Calculated properties

With r2SCAN on r2SCAN+rVV10 geometries, we obtain for an N atom (in a molecule with no bond to the surface; bonded to C and N; accepting an H bond from O) of intact adsorbed 1,2,4-triazole on (OH + H)/Si(100)-(2×1) (one pair per dimer, all OH on one side of the row) (surface coverage 0.85 nm⁻²) (remark: the surface is metastable, as it has a lower form) a Bader charge of N (ground state) of -0.77 e, a Bader charge of N (with the core hole, counting its charge) of -0.77 e and an adsorbate's gain of Bader electrons with the core hole (which overstates the charge transfer) of 0.11. With r2SCAN+rVV10, we obtain for the reaction Si-O + H2S → Si-SH + H-O of one molecule with one Si-O bond in OSG (SiCOH) with one methyl group per Si atom (modeled as Si22C22O33H66) (attack at the Si of one SiO3C1 unit, 1.63 Å bond picked for low saddle-point energy, leaving O shared by 2 Si with a bridging angle of 132°) (remark: the glass is a bond-switching model) a calculated gap of the cell at Γ (before the molecule comes) of 5.89 eV, a calculated gap of the cell at Γ (with the molecule beside it, before it reacts) of 5.05 eV, a calculated gap of the cell at Γ (at the transition state) of 4.77 eV and a calculated gap of the cell at Γ (in the product) of 5.22 eV. With r2SCAN with HSE06 band edges, we obtain for Nb on Al's site in α-AlF3 (space group R-3c) a highest stable charge of 2 e and a lowest stable charge of -1 e. With RPBE//r2SCAN+rVV10, we obtain for the reaction O-H* + SiH3(NiPr2) → O-SiH3* + HNiPr2 (first ligand exchange) on 4H-SiC(0001), with one OH on each top Si atom (0.98 nm² cell) (remark: not checked against measurements; includes a rearrangement after desorption; on the hexagonally stacked one of this polytype's two terraces; the by-product is still bonded) a desorption energy of the gaseous product of -1.72 eV. Calculations on the first transition state in the aqueous oxidation of the Si-Si bond of SiH-Si at a corner of a ten-atom cage cut from silicon and capped with H, as on a (111) face (a cluster model of silicon) by H2O2 with NH3 (3 further explicit waters, etchant at 1 mol/L, its parts already together, multistep oxidation; at this point: Si-O forms) with B3LYP-D4/C-PCM yield a Si-Si distance (bond to the leaving group) of 2.346 Å and a magnitude of the imaginary frequency of 100 cm-1. With PBEsol ΔSCF on r2SCAN+rVV10 geometries, we obtain for an N atom (in C2H6N; bonded to 2 C, and to 2 Ga of the surface) of reacted SiMe2(NMe2)2 (split into C4H12NSi (on Ga and O) and C2H6N (on Ga)) on bare β-Ga2O3(010) (coverage 0.73 per nm²) (remark: its lab check passed, but had no case like this; the surface is metastable, as it has a lower form; other products may be lower) a core-level N 1s binding energy (from the vacuum level of the adsorbate-free surface, calibrated to one measured line) of 405.15 eV. With DFT-r2SCAN, we obtain for a Zn atom (neighbours O at 1.86, 1.87, 2.11 and 2.42 Å; nearest metal Ga at 2.81 Å; 2.44 Å from the defect) at an O vacancy (charge +2; the missing O was bonded to 2 Ga and 1 Zn; nearest metals Ga at 1.8 Å, Zn at 2.4 Å, Ga at 2.5 Å, Ga at 3.2 Å and Ga at 3.5 Å) in amorphous Ga-Zn oxide (Ga:Zn = 5:1) (remark: not checked against measurements; a learned potential made the glass; without the cell's charged background, about 0.2 eV higher per unit of positive charge; with the core hole its sign may differ) an initial-state Zn 1s binding-energy shift (relative to its element's mean in the defect-free film) of 1.06 eV and an initial-state Zn 1s binding-energy shift (relative to the same atom without the defect) of 1.05 eV. Calculations on an O atom (neighbours Ga at 1.88 Å (which has 4 O), Ga at 1.92 Å (4 O), Zn at 2.05 Å (4 O), Zn at 2.11 Å (4 O)) in amorphous Ga-Zn-O with Ga:Zn = 2:1 (defect-free quenched configuration #6, spectral broadening 1 eV, measured ZnO peak used as the energy calibration standard) with r2SCAN with a full core hole (remark: not checked against measurements; a learned potential made the glass) yield a peak cross-section of the O K-edge absorption (1st of 2 peaks) of 1.23 Mb and a peak cross-section of the O K-edge absorption (2nd of 2 peaks) of 1.15 Mb. Calculations on the intermediate in aqueous H2O2 oxidation of the Cd-Se bond in the Cd(OH)(H2O)2-SeH CdSe cluster model (3 further explicit waters, etchant at 1 mol/L, multistep oxidation; at this point: with the bond whole and a new group other than water on the metal) with ωB97M-V/SMD//B3LYP-D4 yield a Cd-Se Wiberg bond order (bond to the leaving group) of 0.42, an intrinsic atomic orbital charge on the central Cd of 1.45 e and an intrinsic atomic orbital charge on the leaving Se of -0.77 e. With PBEsol on rescaled r2SCAN geometries, we obtain for a suspended (112)-oriented film, 1.13 nm in thickness, of niobium arsenide (NbAs) (space group I41md, No. 109) (asymmetric slab of 10 atomic layers, ordered O adlayer of 3.2 atoms/nm² on the Nb-terminated top surface, T = 300 K, transport along [1-10]) (remark: not checked against measurements; functionals differ widely on its moments) a ballistic conductance per width of 1.73 G₀/nm, a ballistic conductance per cross-sectional area of 0.120 ×10¹⁵ S/m², a ratio to the bulk's ballistic conductance per area of 1.94, a ratio to the bulk's conductivity (at the same constant relaxation time) of 0.557 and a ratio to the clean film's ballistic conductance (along the same crystal direction) of 0.487. Calculations on an O atom (bonded to 2 In and 1 Ga at 1.81 to 2.20 Å) in amorphous In-Ga-O with In:Ga = 1:2 (no defects, quench #6) with LAK on r2SCAN geometries (remark: such values missed their lab check; a learned potential made the glass) yield a quadrupole coupling C_Q of ¹⁷O of 5.16 MHz. Calculations on an Al vacancy near the interface of SiO2 on the polar faces of Al0.25Ga0.75N (3.1 Å into the Al0.25Ga0.75N from interface 1, the metal face, (0001), of Al0.25Ga0.75N against SiO2, at a site bonded to 4 N) with DFT-HSE06 (remark: one site in one model; not converged with the cell's size; this method missed its lab check) yield an effective correlation energy U (charge -1) of 0.58 eV. Calculations on an H interstitial defect near the Si3N4–GaN(1-100) interface (4.6 Å inside a-Si3N4 from interface 2, coordinated by 1 N (q = +1) or 1 Si (q = -1)) with DFT-r2SCAN (remark: one site in one model; the same calculation in HSE06 missed its lab check) yield an effective correlation energy U (charge 0) of -4.22 eV. With DFT-r2SCAN, we obtain for Ru replacing Rh at the coincidence interface of RhAl(110) with O-terminated α-quartz SiO2(0001) (on the most strongly compressed Rh site, 1.25 nm²/solute, 10:6 matched surface cells, rotated 0°, SiO2 strained by 0.9%/-1.1%) (remark: not checked against measurements; an idealized interface, with no sites tried inside the SiO2; the partner has distorted) a segregation energy from a substitutional site in bulk RhAl (negative if bound) of 0.51 eV. With LAK on r2SCAN geometries, we obtain for an O atom (bonded to 1 In and 2 Ga at 1.83 to 2.12 Å) in amorphous indium gallium zinc oxide with an atomic ratio of In:Ga:Zn = 1:4:1 (no defects, quench #3) (remark: such values missed their lab check; a learned potential made the glass) a quadrupole coupling C_Q of ¹⁷O of 5.34 MHz. With RPBE ΔSCF on r2SCAN+rVV10 geometries, we obtain for a surface Al atom (bonded to 7 Al, and to O of the adsorbate; 0.3 Å above the adsorbate-free surface's top heavy atom) beside intact adsorbed RuO4 on bare Al(111) slab (surface coverage 0.91 nm⁻²) (remark: its lab check passed, but had no case like this; at best metastable, as a reacted form is lower) a core-level Al 2p3/2 binding energy (from the Fermi level, calibrated to one measured line) of 72.78 eV and a core-level Al 2p3/2 binding-energy shift (relative to the substrate's own line) of 0.13 eV.